Computed values

Within r2SCAN+rVV10, VN in I4_1md (remark: doubtful: the gap is so narrow that the bands may be crossed or inverted) is found to have a theoretical direct band gap of 0.191 eV.

Within PET-OMat-S (machine-learned potential), MnPd4 in I4/m (remark: not the ground state) is found to have an atomic volume of 15.2 Å³ per atom.

The (100) surface of B2NP in Pmn21 (4.3 Å film) was studied in PET-MAD-S 1.6 (machine-learned potential), where its surface energy equals 0.78 J/m2.

A neutral lanthanum self-interstitial in ordered La3GeTe1.5S0.5 in P-1 (36 atoms per supercell, pure elements as reference) was studied in mBEEF (remark: doubtful: it includes the strain energy of another functional's geometry), where its E_f equals 3.20 eV.

A (010)-oriented film of NbW2Mo (approximately 9 Å thick, indexed in the unit cell of the ordered structure) was studied in PBEsol, where its density of states within about 0.2 eV of the Fermi energy equals 0.699 states/eV per atom.

MgPb3S3Se (010) in Cm (6.1 Å thick film) was studied in HISS, where its electron affinity (EA) equals 3.91 eV.

A neutral Nb-on-Mo antisite in Nb2WMo in F-43m (32-atom cell) was studied in PBEsol, where its density of states within about 0.4 eV of the Fermi energy equals 0.685 states/eV per atom.

A (110)-oriented film of Fe4IrAl5 (t ≈ 8 Å, outermost Al atoms replaced with In) was studied in HSE06, where its density of states within about 0.2 eV of the Fermi energy equals 0.293 states/eV per atom, its spin polarization near the Fermi level equals -2.20 % and its largest on-site spin moment equals 2.970 Bohr magnetons.

Within r2SCAN+D4, a magnesium-for-zinc substitution (site 6 of 6) in CuZn3InS5 in P1 (site fraction 1/12) is found to have a theoretical largest energy gap near the Fermi level of 1.385 eV and a theoretical electronic gap between occupied and empty levels of 1.385 eV.

Within r²SCAN, YAg2GaAl (100) in P4/nmm (6.2 Å thick film) is found to have a surface energy of 1.28 J/m2.

Within PBEsol, a neutral ytterbium self-interstitial in half-Heusler YbPtSb (24-atom host supercell) is found to have a density of states within about 0.4 eV of the Fermi energy of 5.609 states/eV per atom.

A sulfur-for-selenium substitution in AgCuIn2Se4 in I-42m (site fraction 1/16) was studied in SG4, where its theoretical electronic gap between occupied and empty levels equals 0.000 eV.

Within vdW-DF-cx, Cu2BiSbS2F4 in Amm2 (remark: doubtful: it relaxed to a cell whose proportions differ from the given one's by over 8%) is found to have a directional harmonic mean hole mass ⟨1/m_h*⟩⁻¹ of 3.364 m_e and an alloy formation enthalpy from the Cmcm parent compounds CuBiSF2 and CuSbSF2 of 1.958 meV per atom.

HfFe5 in F-43m was studied in r²SCAN, where its density of states within about 0.4 eV of the Fermi energy equals 0.422 states/eV per atom, its spin polarization near the Fermi level equals -21.73 % and its largest on-site spin moment equals 2.996 Bohr magnetons.

Within HSE06, TiZn3 in P6_3/mmc is found to have a density of states within about 0.2 eV of the Fermi energy of 0.350 states/eV per atom.

Ag3Sn (100) in Imm2 (6.3 Å thick film) was studied in HSE06, where its WF equals 3.87 eV.